Relaxed structures from a DFT study of one Zr atom on free-standing monolayer GaSe with one Se vacancy in the upper face

They can include metastable forms and reference structures, such as a clean host or a free molecule. Learned potentials proposed many of the starting structures, and made any amorphous part.

A slab (Ga32Se31Zr, net moment 2 μB), relaxed in r2SCAN+rVV10:
64
Lattice="15.0029 0 0 -7.5014 12.9929 0 0 0 19" pbc="T T F"
Se 12.359 3.615 6.182
Zr -0.74 2.65 7.339
Se 0 0.037 7.62
Se 3.743 0 7.908
Se 9.374 3.212 7.922
Se 5.607 3.257 7.926
Se -3.71 6.542 7.913
Se 0.027 6.507 7.937
Se 7.504 6.502 7.885
Se -5.643 9.776 7.921
Se -1.857 9.767 7.899
Se 3.728 12.934 7.932
Se -0.024 12.98 7.933
Se 1.84 3.265 7.991
Se 3.753 6.517 7.993
Se 1.872 9.723 7.977
Se 5.617 9.762 7.97
Ga 11.627 4.15 8.639
Ga 1.824 0.999 9.042
Ga 5.611 1.088 9.083
Ga 9.366 1.056 9.07
Ga 13.014 1.121 9.131
Ga 7.527 4.344 9.059
Ga -1.841 7.617 9.071
Ga 5.674 7.587 9.112
Ga 9.382 7.572 9.052
Ga -3.734 10.816 9.07
Ga -0.007 10.825 9.11
Ga 3.724 10.818 9.143
Ga 7.485 10.883 9.088
Ga 3.811 4.379 9.15
Ga 1.849 7.574 9.158
Ga -0.257 4.446 9.264
Ga 11.425 4.206 11.194
Ga 1.589 0.806 11.497
Ga 5.588 1.079 11.513
Ga 9.398 1.05 11.498
Ga 7.51 4.356 11.482
Ga -1.809 7.58 11.508
Ga 5.697 7.634 11.546
Ga 9.367 7.599 11.473
Ga -3.721 10.801 11.502
Ga 0.009 10.813 11.547
Ga 7.602 11.286 11.535
Ga 13.224 0.905 11.555
Ga 3.733 4.261 11.582
Ga 0.037 4.362 11.649
Ga 1.864 7.563 11.592
Ga 3.764 10.839 11.569
Se 9.485 3.283 12.473
Se 11.292 6.382 12.46
Se -5.647 9.805 12.609
Se 5.76 9.894 12.613
Se -3.844 12.975 12.618
Se 7.488 0.007 12.674
Se 1.842 3.056 12.651
Se 13.169 3.116 12.657
Se 5.66 3.234 12.685
Se 3.786 6.489 12.68
Se 7.54 6.501 12.696
Se -1.871 9.731 12.699
Se 1.894 9.742 12.723
Se 0.004 6.525 12.818
Se 3.769 12.978 12.761

A slab (Ga32Se31Zr, net moment 2 μB), relaxed in r2SCAN+rVV10:
64
Lattice="15.0029 0 0 -7.5014 12.9929 0 0 0 19" pbc="T T F"
Se -3.517 12.946 6.849
Se -1.842 3.213 7.207
Se 1.948 3.228 7.234
Se 5.676 3.29 7.208
Se 9.406 3.26 7.243
Se -3.72 6.467 7.211
Se 7.522 6.563 7.241
Se -1.823 9.66 7.196
Se 1.882 9.704 7.237
Se 5.492 9.731 7.197
Se 0.069 12.966 7.18
Se 3.756 12.964 7.237
Se 0.043 6.414 7.262
Se 3.793 6.51 7.273
Se -5.669 9.863 7.531
Se -7.414 12.983 7.513
Ga 5.66 1.061 8.246
Ga 2.263 1.056 8.321
Ga -3.579 10.948 8.283
Ga 9.396 1.077 8.38
Ga 0.025 4.232 8.414
Ga 3.795 4.336 8.39
Ga 11.31 4.298 8.398
Ga 7.539 4.376 8.382
Ga -1.847 7.509 8.386
Ga 1.884 7.549 8.416
Ga 9.436 7.548 8.419
Ga 5.644 7.611 8.444
Ga 0.021 10.806 8.353
Ga 13.07 1.111 8.515
Ga 3.672 10.847 8.47
Ga 7.089 10.741 8.618
Zr -5.887 11.874 9.904
Ga 5.497 1.053 10.691
Ga 9.235 1.091 10.803
Ga 11.324 4.211 10.845
Ga 3.81 4.378 10.817
Ga 7.511 4.386 10.813
Ga -1.845 7.467 10.818
Ga 1.885 7.541 10.843
Ga 9.474 7.514 10.822
Ga -3.471 10.717 10.823
Ga 0.037 10.806 10.784
Ga 12.945 0.78 10.939
Ga -0.024 4.238 10.853
Ga 5.709 7.745 10.888
Ga 3.67 10.843 10.935
Ga 1.587 1.257 10.964
Ga 6.875 11.799 11.253
Se -5.5 9.767 11.726
Se 5.641 3.208 11.912
Se -3.835 12.925 11.904
Se -0.164 12.979 11.9
Se 13.172 3.044 12.02
Se 9.351 3.254 11.961
Se -3.687 6.392 12.01
Se 0.015 6.412 11.988
Se 3.821 6.548 11.976
Se 7.539 6.55 12.004
Se -1.747 9.64 11.995
Se 1.819 9.688 12.018
Se 1.928 3.355 12.068
Se 3.427 12.983 12.104
Se 5.562 9.87 12.151

A slab (Ga32Se31Zr, net moment 2 μB), relaxed in r2SCAN+rVV10:
64
Lattice="15.0029 0 0 -7.5014 12.9929 0 0 0 19" pbc="T T F"
Se 0.059 0.106 6.833
Se -3.761 6.61 6.837
Se 9.261 3.229 6.853
Se 1.869 3.3 7.048
Se 5.58 3.251 6.957
Se 7.483 6.557 7.017
Se -1.861 9.706 7.008
Se 1.853 9.715 7.009
Se -3.717 12.952 6.955
Se -0.003 12.977 7.03
Se 11.266 0.036 7.083
Se 13.076 3.226 7.131
Se 0.012 6.407 7.117
Se 3.783 6.575 7.051
Se 5.658 9.871 7.066
Se 9.297 9.837 7.2
Ga 11.073 4.448 7.961
Ga 5.595 1.086 8.142
Ga 9.357 1.131 8.145
Ga 7.447 4.344 8.097
Ga 9.401 7.586 8.149
Ga 1.925 1.088 8.161
Ga 3.764 4.378 8.159
Ga -1.892 7.538 8.157
Ga 1.871 7.571 8.221
Ga 5.649 7.7 8.186
Ga -3.7 10.835 8.183
Ga -0.006 10.806 8.175
Ga 3.702 10.839 8.15
Ga 13.237 1.001 8.273
Ga -0.032 4.243 8.296
Ga 7.425 11.121 8.28
Ga 10.94 4.237 10.343
Ga 12.244 2.168 10.484
Ga 7.397 4.364 10.537
Ga 1.602 0.853 10.609
Ga 5.525 1.067 10.577
Ga 9.183 1.139 10.583
Ga 3.83 4.352 10.579
Ga -1.847 7.424 10.594
Ga 9.479 7.41 10.571
Ga 5.682 7.751 10.621
Ga -3.592 10.774 10.607
Ga 0.006 10.762 10.607
Ga 3.667 10.816 10.577
Ga 0.157 4.082 10.747
Ga 1.881 7.524 10.654
Ga 8.017 11.017 10.824
Zr 6.332 12.947 10.949
Se 11.151 0.04 11.701
Se 2.108 3.122 11.74
Se 11.324 6.237 11.728
Se 7.501 6.534 11.729
Se -3.816 12.931 11.719
Se -0.1 12.946 11.745
Se 5.63 3.234 11.754
Se 9.196 3.293 11.758
Se 0.017 6.341 11.787
Se 3.839 6.559 11.762
Se -5.402 9.558 11.781
Se -1.802 9.605 11.779
Se 1.863 9.705 11.807
Se 5.683 10.081 11.766
Se -1.081 2.388 12.167

A slab (Ga32Se31Zr, net moment 2 μB), relaxed in r2SCAN+rVV10:
64
Lattice="15.0029 0 0 -7.5014 12.9929 0 0 0 19" pbc="T T F"
Se 9.329 3.349 6.914
Se -0.186 12.953 6.914
Se 3.564 12.952 6.927
Se 13.053 3.36 7.007
Se 5.571 9.704 7.049
Se 1.825 3.211 7.122
Se 5.567 3.229 7.083
Se -0.032 6.524 7.109
Se 3.704 6.464 7.089
Se 7.489 6.532 7.063
Se -3.799 6.599 7.089
Se 1.862 9.747 7.129
Se 14.863 0.082 7.22
Se -1.958 9.787 7.162
Se 3.613 0.017 7.28
Se 9.266 9.823 7.293
Ga 9.149 1.144 8.01
Ga 12.794 1.206 8.09
Ga -0.036 4.344 8.237
Ga 7.469 4.342 8.169
Ga 11.165 4.404 8.183
Ga 5.589 7.541 8.226
Ga -0.029 10.873 8.226
Ga 3.75 10.855 8.246
Ga 5.596 1.07 8.266
Ga 3.702 4.306 8.261
Ga -1.905 7.612 8.28
Ga 1.858 7.579 8.273
Ga 9.326 7.601 8.306
Ga -3.807 10.842 8.419
Ga 7.283 10.789 8.41
Ga 1.797 1.162 8.487
Zr 14.583 0.028 10.053
Ga 9.443 1.32 10.398
Ga 11.914 1.335 10.425
Ga 7.486 4.324 10.601
Ga 11.23 4.421 10.627
Ga 5.76 1.064 10.7
Ga -0.008 4.295 10.668
Ga 3.721 4.258 10.689
Ga 5.674 7.417 10.651
Ga 9.402 7.528 10.738
Ga -1.82 7.613 10.706
Ga 1.93 7.589 10.702
Ga 4.094 10.744 10.695
Ga 0.147 10.893 10.653
Ga -3.665 10.806 10.844
Ga 1.752 0.922 11.252
Ga 7.691 10.811 11.28
Se 13.057 3.181 11.702
Se 7.772 0.072 11.765
Se 5.648 3.235 11.814
Se 9.345 3.328 11.771
Se 3.767 6.423 11.827
Se 7.529 6.406 11.847
Se 0.032 6.482 11.834
Se 2.042 9.817 11.791
Se 1.853 3.291 11.943
Se -3.689 6.512 11.865
Se -1.697 9.777 11.872
Se 5.143 12.626 11.917
Se 5.732 9.427 11.954
Se -3.588 12.988 11.966
Se -5.409 9.57 12.086

A slab (Ga32Se31Zr, net moment 2 μB), relaxed in r2SCAN+rVV10:
64
Lattice="15.0029 0 0 -7.5014 12.9929 0 0 0 19" pbc="T T F"
Se 7.563 12.627 6.725
Se -5.474 9.57 7.002
Se 5.456 9.572 6.987
Se -1.831 3.48 7.138
Se 7.488 6.444 7.226
Se 3.643 12.947 7.212
Se 3.669 0.006 7.328
Se 7.442 0.01 7.301
Se 5.575 3.218 7.317
Se 9.375 3.224 7.327
Se 3.668 6.377 7.286
Se 11.267 6.426 7.262
Se 0.009 6.474 7.34
Se -1.865 9.729 7.263
Se 1.829 9.722 7.255
Se 1.806 3.107 7.435
Zr 13.33 1.099 8.015
Ga 7.5 10.483 8.039
Ga 5.572 7.525 8.329
Ga 9.389 7.547 8.35
Ga 3.766 10.743 8.345
Ga 1.583 0.791 8.441
Ga 7.466 4.318 8.437
Ga -1.9 7.569 8.436
Ga -3.794 10.783 8.357
Ga -0.02 10.828 8.437
Ga 5.559 1.063 8.485
Ga 9.332 1.068 8.486
Ga 3.7 4.251 8.514
Ga 11.236 4.311 8.505
Ga 1.872 7.58 8.452
Ga 0.041 4.343 8.561
Ga -0.043 0.271 10.298
Ga 7.525 10.845 10.431
Ga 12.667 1.463 10.585
Ga 5.632 7.66 10.76
Ga 9.355 7.65 10.782
Ga -3.817 10.873 10.799
Ga 3.779 10.879 10.783
Ga 5.602 1.133 10.914
Ga 9.369 1.07 10.919
Ga 3.77 4.396 10.943
Ga 7.49 4.365 10.864
Ga 11.258 4.418 10.942
Ga -1.91 7.638 10.866
Ga 1.877 7.633 10.875
Ga -0.016 10.863 10.865
Ga -0.039 4.38 11.008
Ga 1.705 1.205 11.538
Se 5.722 9.858 11.826
Se 7.488 6.562 11.946
Se 9.268 9.84 11.87
Se 11.281 0.009 12.026
Se 9.365 3.278 12.018
Se -3.802 6.604 12.035
Se -0.025 6.6 12.05
Se 3.794 6.603 12.008
Se -1.926 9.811 11.99
Se 1.905 9.813 11.986
Se 3.751 0.009 12.094
Se 7.47 0.02 12.058
Se 5.639 3.292 12.078
Se 13.079 3.323 12.159
Se 1.899 3.503 12.275

A slab (Ga32Se31Zr, net moment 2 μB), relaxed in r2SCAN+rVV10:
64
Lattice="15.0029 0 0 -7.5014 12.9929 0 0 0 19" pbc="T T F"
Se -0.046 0.189 6.63
Se 11.087 0.005 6.832
Se 5.499 9.708 6.771
Se -1.888 3.405 6.867
Se -0.023 6.583 7.014
Se 1.782 9.777 7.028
Se 9.34 9.772 7.046
Se 7.354 0.042 7.085
Se 5.599 3.258 7.105
Se 9.357 3.288 7.059
Se 3.732 6.516 7.063
Se 7.526 6.52 7.123
Se 1.869 3.204 7.211
Se 11.207 6.569 7.186
Se -1.989 9.818 7.182
Se 3.548 0.033 7.354
Ga 13.03 1.142 7.839
Ga 7.312 10.995 7.752
Ga 3.731 10.858 8.044
Ga 9.311 1.086 8.145
Ga -0.021 4.41 8.137
Ga 5.615 7.66 8.145
Ga 7.487 4.338 8.248
Ga 11.286 4.328 8.173
Ga 1.85 7.622 8.199
Ga -0.053 10.876 8.243
Ga 5.508 1.112 8.307
Ga 3.74 4.367 8.253
Ga -1.868 7.63 8.267
Ga 9.332 7.686 8.325
Ga -3.897 10.828 8.401
Ga 1.519 1.016 8.485
Ga 7.445 11.842 9.97
Ga 13.239 0.88 10.249
Ga 3.851 10.89 10.494
Ga 9.367 1.084 10.58
Ga 11.374 4.223 10.605
Ga 0.067 4.426 10.565
Ga 1.918 7.636 10.634
Ga 5.751 7.725 10.58
Ga 5.565 1.145 10.735
Ga 7.553 4.334 10.679
Ga 3.898 4.461 10.67
Ga -1.804 7.604 10.693
Ga 0.047 10.869 10.665
Ga 9.423 7.607 10.78
Ga -3.791 10.762 10.856
Zr 1.04 0.955 11.325
Se 5.956 10.017 11.501
Se 11.342 0.05 11.611
Se -1.612 2.971 11.649
Se 1.964 3.405 11.735
Se 2.006 9.822 11.743
Se 7.489 0.04 11.827
Se 3.519 0.052 11.777
Se 9.464 3.228 11.783
Se -3.646 6.384 11.788
Se 0.063 6.525 11.839
Se 7.504 6.515 11.82
Se 3.863 6.665 11.781
Se 5.675 3.298 11.901
Se -1.767 9.761 11.872
Se -5.29 9.509 12.354
Ga 8.127 11.404 12.37

A slab (Ga32Se31Zr, net moment 2 μB), relaxed in r2SCAN+rVV10:
64
Lattice="15.0029 0 0 -7.5014 12.9929 0 0 0 19" pbc="T T F"
Se -7.265 12.854 6.582
Se 1.919 3.343 7.303
Se -5.517 9.614 7.286
Se -1.783 9.689 7.344
Se 5.566 9.662 7.304
Se -3.585 12.963 7.283
Se 5.688 3.237 7.36
Se -3.665 6.431 7.375
Se 0.036 6.449 7.431
Se 7.541 6.449 7.36
Se 3.786 6.477 7.404
Se 1.933 9.735 7.431
Se 0.093 12.948 7.372
Se 9.445 3.208 7.49
Se -1.725 3.013 7.671
Se 4.021 12.983 7.664
Ga 1.878 1.02 8.055
Ga 7.558 10.857 8.054
Ga -3.671 10.782 8.439
Ga 5.724 1.079 8.515
Ga 3.805 4.301 8.528
Ga 5.678 7.549 8.528
Ga 9.43 7.493 8.516
Ga 7.531 4.315 8.564
Ga -1.827 7.553 8.569
Ga 1.907 7.56 8.568
Ga 0.044 10.796 8.568
Ga 9.402 1.021 8.651
Ga 0.071 4.312 8.66
Ga 11.319 4.332 8.655
Ga 3.8 10.779 8.658
Zr 14.369 0.37 9.105
Ga 11.878 1.8 9.468
Ga 1.533 0.891 10.729
Ga 7.498 11.219 10.727
Ga 5.605 1.091 10.937
Ga 9.359 7.591 10.938
Ga -3.738 10.82 10.85
Ga 3.738 4.28 10.959
Ga 7.486 4.341 10.996
Ga -1.88 7.583 11.009
Ga 1.877 7.577 10.998
Ga 5.663 7.618 10.959
Ga -0.006 10.829 11.008
Ga 9.363 1.062 11.108
Ga 0.001 4.324 11.09
Ga 11.264 4.353 11.112
Ga 3.755 10.834 11.089
Ga 13.116 1.083 11.468
Se 3.574 0.029 11.866
Se 9.263 9.884 11.866
Se 1.857 3.064 12.028
Se 5.776 9.856 12.026
Se 5.611 3.231 12.137
Se 3.774 6.483 12.105
Se 7.507 6.52 12.138
Se -1.917 9.768 12.121
Se 9.345 3.266 12.188
Se 0.012 6.52 12.189
Se -3.784 6.602 12.198
Se 1.861 9.721 12.186
Se -0.108 12.969 12.196
Se -1.871 3.382 12.415
Se 3.631 12.921 12.418

A slab (Ga32Se31Zr, net moment 2 μB), relaxed in r2SCAN+rVV10:
64
Lattice="15.0029 0 0 -7.5014 12.9929 0 0 0 19" pbc="T T F"
Se 7.488 12.748 6.721
Se -0.014 12.851 7.287
Se -3.717 12.979 7.325
Se 3.689 12.976 7.323
Se 5.657 3.208 7.43
Se 9.323 3.208 7.431
Se 7.488 6.481 7.388
Se 1.861 9.649 7.409
Se -5.567 9.659 7.383
Se -1.888 9.651 7.408
Se 5.54 9.657 7.383
Se 3.699 6.338 7.458
Se 11.276 6.344 7.456
Se -0.014 6.446 7.48
Se -1.657 3.085 7.557
Se 1.625 3.083 7.559
Ga 7.487 10.89 8.196
Ga 5.708 0.974 8.506
Ga 9.268 0.973 8.506
Ga -3.722 10.849 8.523
Ga 3.695 10.847 8.523
Ga 7.489 4.341 8.58
Ga -1.913 7.518 8.62
Ga 1.886 7.516 8.62
Ga 5.584 7.5 8.557
Ga 9.389 7.503 8.557
Ga -0.013 10.745 8.554
Ga 3.786 4.164 8.704
Ga 11.193 4.172 8.7
Zr -0.012 1.069 8.832
Ga -0.015 4.425 8.803
Ga 3.011 1.605 9.035
Ga 11.961 1.603 9.032
Ga 7.49 11.344 10.655
Ga -3.729 10.847 10.949
Ga 3.703 10.847 10.949
Ga 5.607 1.054 10.96
Ga 9.368 1.052 10.961
Ga 7.488 4.362 11.011
Ga 5.643 7.634 10.982
Ga 9.332 7.634 10.982
Ga -0.013 10.822 10.997
Ga 1.83 0.942 11.069
Ga 13.142 0.946 11.066
Ga 3.733 4.34 11.123
Ga 11.243 4.337 11.12
Ga -1.899 7.559 11.056
Ga 1.871 7.559 11.057
Ga -0.014 4.329 11.221
Se 5.761 9.966 11.906
Se 9.217 9.966 11.907
Se 5.638 3.213 12.155
Se 9.338 3.213 12.153
Se 7.488 6.545 12.177
Se 3.778 6.571 12.237
Se 11.197 6.569 12.234
Se -1.9 9.741 12.156
Se 1.874 9.741 12.156
Se -3.741 12.953 12.204
Se -0.014 12.957 12.173
Se 3.714 12.952 12.204
Se 1.86 3.164 12.259
Se 13.114 3.166 12.26
Se -0.014 6.526 12.279

A slab (Ga32Se31Zr, net moment 2 μB), relaxed in r2SCAN+rVV10:
64
Lattice="15.0029 0 0 -7.5014 12.9929 0 0 0 19" pbc="T T F"
Se 7.463 12.252 6.041
Zr -0.023 1.239 7.519
Se -1.84 3.233 7.721
Se 5.509 9.673 7.83
Se 3.621 12.938 7.816
Se 1.875 3.161 7.947
Se 9.346 3.195 8.004
Se -0.017 6.44 7.981
Se 3.744 6.436 7.979
Se 11.212 6.445 8.006
Se 7.497 6.474 7.968
Se -1.926 9.692 7.997
Se 1.82 9.682 7.953
Se 9.388 9.717 7.95
Se -0.079 12.936 7.99
Se -3.803 12.96 8.03
Se 5.617 3.191 8.052
Ga 7.404 11.166 8.309
Ga 9.331 0.987 9.124
Ga -0.018 4.301 9.121
Ga 1.875 7.54 9.141
Ga -0.039 10.757 9.143
Ga 3.715 10.798 9.094
Ga 5.59 1.006 9.208
Ga 12.696 1.21 9.164
Ga 7.499 4.345 9.166
Ga 11.151 4.315 9.191
Ga 3.85 4.361 9.231
Ga -1.913 7.534 9.157
Ga 5.644 7.586 9.154
Ga 9.316 7.59 9.209
Ga -3.793 10.779 9.213
Ga 2.005 1.057 9.393
Ga 7.282 12.943 10.077
Ga 12.947 1.046 11.542
Ga 3.835 10.733 11.537
Ga 5.665 1.012 11.648
Ga 9.429 0.993 11.562
Ga 0 4.237 11.571
Ga 11.306 4.29 11.633
Ga 7.53 4.365 11.592
Ga -1.888 7.531 11.587
Ga 1.89 7.541 11.57
Ga 5.671 7.7 11.586
Ga 9.357 7.692 11.646
Ga 0.005 10.749 11.57
Ga 2.426 1.28 11.699
Ga 3.773 4.37 11.677
Ga -3.817 10.72 11.655
Se 5.769 9.851 12.523
Se 5.66 3.224 12.739
Se 9.4 3.186 12.688
Se 0.007 6.408 12.685
Se 3.783 6.528 12.745
Se 7.499 6.502 12.746
Se 11.251 6.455 12.734
Se -1.845 9.679 12.742
Se 1.891 9.697 12.693
Se 9.31 9.801 12.708
Se 0.047 12.927 12.743
Se 13.179 3.141 12.763
Se 3.744 12.88 12.796
Se 1.88 3.28 12.877
Se -3.643 12.884 12.959

A slab (Ga32Se31Zr, net moment 2 μB), relaxed in r2SCAN+rVV10:
64
Lattice="15.0029 0 0 -7.5014 12.9929 0 0 0 19" pbc="T T F"
Se 1.884 3.335 7.011
Se -1.831 3.46 6.99
Se -5.534 9.649 6.962
Se 5.557 9.699 7.011
Se 3.593 12.854 6.991
Se -3.619 12.967 6.964
Se 5.63 3.252 7.147
Se 3.732 6.511 7.116
Se 7.503 6.498 7.147
Se -1.868 9.744 7.148
Se 7.538 0.016 7.153
Se 9.413 3.232 7.219
Se 0.004 6.514 7.19
Se 11.259 6.462 7.154
Se 1.865 9.737 7.19
Se -7.256 12.856 7.677
Zr 13.027 1.144 8.055
Ga -3.782 10.849 8.225
Ga 5.645 1.062 8.281
Ga 2.316 1.285 8.315
Ga 0.074 4.339 8.33
Ga 7.494 4.339 8.308
Ga 3.737 4.36 8.271
Ga -1.895 7.589 8.318
Ga 1.879 7.58 8.329
Ga 5.597 7.583 8.271
Ga 9.407 7.579 8.281
Ga 7.55 10.351 8.313
Ga -0.014 10.845 8.317
Ga 3.784 10.764 8.33
Ga 9.386 1.073 8.388
Ga 11.269 4.333 8.39
Ga 14.73 0.161 10.26
Ga 12.509 1.444 10.588
Ga 5.543 1.079 10.721
Ga 1.867 1.232 10.699
Ga 3.707 4.357 10.715
Ga 7.475 4.35 10.728
Ga -1.926 7.616 10.743
Ga 5.584 7.61 10.714
Ga 9.341 7.659 10.721
Ga 7.371 10.764 10.697
Ga -3.854 10.89 10.677
Ga -0.054 10.859 10.743
Ga 9.313 1.044 10.822
Ga -0.03 4.322 10.785
Ga 11.258 4.412 10.824
Ga 1.859 7.592 10.75
Ga 3.747 10.862 10.785
Se -1.962 9.799 11.847
Se 3.66 0.031 11.885
Se 7.399 0.006 11.937
Se 5.587 3.261 11.853
Se 9.352 3.267 11.885
Se -0.04 6.527 11.88
Se 3.735 6.509 11.89
Se 7.474 6.53 11.852
Se -3.804 6.588 11.937
Se 1.832 9.769 11.88
Se 9.308 9.813 11.885
Se -1.903 3.329 12.038
Se 1.871 3.327 11.961
Se 5.56 9.715 11.961
Se 3.669 12.982 12.036

A slab (Ga32Se31Zr), relaxed in r2SCAN+rVV10:
64
Lattice="15.0029 0 0 -7.5014 12.9929 0 0 0 19" pbc="T T F"
Se -7.266 12.857 6.582
Se 1.915 3.342 7.306
Se -5.519 9.616 7.284
Se -1.783 9.692 7.344
Se 5.563 9.66 7.304
Se -3.586 12.964 7.285
Se 5.685 3.238 7.359
Se -3.669 6.437 7.374
Se 7.539 6.449 7.36
Se 0.034 6.451 7.432
Se 3.782 6.477 7.402
Se 1.932 9.737 7.433
Se 0.094 12.951 7.375
Se 9.444 3.209 7.492
Se -1.732 3.018 7.666
Se 4.025 12.982 7.669
Ga 1.876 1.02 8.054
Ga 7.555 10.856 8.054
Ga -3.673 10.782 8.439
Ga 5.723 1.08 8.516
Ga 3.802 4.302 8.528
Ga 5.675 7.547 8.528
Ga 9.426 7.497 8.516
Ga 7.528 4.314 8.564
Ga -1.83 7.556 8.569
Ga 1.906 7.561 8.569
Ga 0.043 10.798 8.569
Ga 9.404 1.021 8.653
Ga 0.064 4.313 8.661
Ga 11.319 4.339 8.651
Ga 3.8 10.777 8.661
Zr 14.369 0.362 9.107
Ga 11.88 1.804 9.468
Ga 1.531 0.889 10.727
Ga 7.496 11.221 10.729
Ga 5.604 1.092 10.938
Ga 9.356 7.593 10.938
Ga -3.74 10.82 10.851
Ga 3.735 4.282 10.959
Ga 7.483 4.34 10.996
Ga -1.882 7.583 11.009
Ga 1.876 7.579 10.999
Ga 5.659 7.615 10.959
Ga -0.007 10.83 11.009
Ga 9.363 1.062 11.11
Ga -0.004 4.325 11.091
Ga 11.262 4.353 11.108
Ga 3.755 10.832 11.091
Ga 13.121 1.091 11.469
Se 3.571 0.029 11.866
Se 9.261 9.884 11.867
Se 1.853 3.064 12.025
Se 5.775 9.852 12.027
Se 5.607 3.232 12.139
Se 3.771 6.483 12.108
Se 7.506 6.519 12.138
Se -1.919 9.769 12.121
Se 9.344 3.267 12.187
Se 0.01 6.522 12.189
Se -3.787 6.602 12.196
Se 1.859 9.723 12.189
Se -0.109 12.97 12.197
Se -1.875 3.388 12.418
Se 3.634 12.923 12.416
